r2SCAN+rVV10 run on Os(0001) on Si2N2O(110) (sinoite structure) finished: interlayer distance at the interface = 1.88 Å
HSE06+SOC run on Zn0.625Cd0.375S0.1875Te0.8125/ZnTe on GaSb(001) finished: conduction band offset (ZnTe relative to Zn0.625Cd0.375S0.1875Te0.8125) = 0.526 eV, valence band offset (Zn0.625Cd0.375S0.1875Te0.8125 relative to ZnTe) = -0.124 eV, calculated band gap of Zn0.625Cd0.375S0.1875Te0.8125 = 1.557 eV, calculated band gap of ZnTe = 1.959 eV
r2SCAN+rVV10 run on K(110) on a polar orthorhombic hafnia-structured HfO2(210) substrate (remark: this method failed a lab check: a work of adhesion's change between two substrates) finished: work of separation W_sep = 0.80 J/m2, adhesion work (no more than twice the surface energy of the metal) = 0.26 J/m2, equilibrium contact angle = 0 degrees
dielectric-dependent PBE0 run on amorphous In2O3 on 4H-SiC (remark: a learned potential made the glass) finished: calculated insulator band gap = 2.353 eV
r2SCAN+rVV10 with HSE06 band edges run on HfH2(112)/LiTa3O8(010) (remark: this method failed a lab check: a barrier's change between two metals on one substrate) finished: electron injection barrier = 0.91 eV, hole injection barrier = 3.99 eV
r2SCAN+rVV10 run on CdO(100) covered by NbGa3(001) finished: minimum interfacial distance = 1.93 Å, interface dipole = 0.54 eV
HSE06+SOC run on junction between InGaP (In content 93.75%) and InGaAs (In content 62.5%), pseudomorphic on InP(110) finished: conduction band offset (In0.625Ga0.375As relative to In0.9375Ga0.0625P) = -0.326 eV, valence band offset (In0.9375Ga0.0625P relative to In0.625Ga0.375As) = -0.472 eV, calculated band gap of In0.9375Ga0.0625P = 1.351 eV, calculated band gap of In0.625Ga0.375As = 0.553 eV
r2SCAN+rVV10 run on cubic CdS(110) covered by CaZrO3(001) finished: work of separation W_sep = 1.21 J/m2, minimum interfacial distance = 2.29 Å, interface dipole = -1.04 eV
r2SCAN+rVV10 with HSE06 band edges run on GaSb(100) on a SnO(001) substrate finished: valence band offset (GaSb relative to SnO) = 0.53 eV, conduction band offset (GaSb relative to SnO) = 0.90 eV
DFT-r2SCAN run on CaSi/AlGaSb2(001) stack finished: interfacial energy γ = -0.18 J/m2
r2SCAN+rVV10 with HSE06 band edges run on TiRu(100)/SrSi6N8(100) (remark: this method failed a lab check: a barrier's change between two metals on one substrate) finished: electron injection barrier = 1.67 eV, hole injection barrier = 2.77 eV
r2SCAN+rVV10 run on hexagonal NbN(10-11) covered by Hf(0001) finished: work of separation W_sep = 4.00 J/m2, minimum interfacial distance = 2.32 Å, ΔΦ (Hf relative to NbN) = 1.05 eV
r2SCAN+rVV10 run on SrF2(110) covered by CuAu3(110) (remark: this method failed a lab check: work of separation) finished: work of separation W_sep = 0.86 J/m2
DFT-r2SCAN run on a-Al2O3–crystalline Ir3V interface, with 7 O/nm² at the interface (remark: a learned potential made the glass; this method failed its lab check) finished: effective work function of the metal on the dielectric = 6.022 eV
r2SCAN+rVV10 run on BaGeF6(11-20) covered by AlAs(110) finished: work of separation W_sep = 0.21 J/m2, minimum interfacial distance = 1.89 Å, interface dipole = 1.15 eV
r2SCAN+rVV10 with dielectric-dependent hybrid r2SCAN band edges run on AlGaAs2(100) [zincblende (110)] on a ZnSe(110) substrate (remark: not checked against measurements) finished: valence band offset (AlGaAs2 relative to ZnSe) = 1.05 eV, conduction band offset (AlGaAs2 relative to ZnSe) = 0.16 eV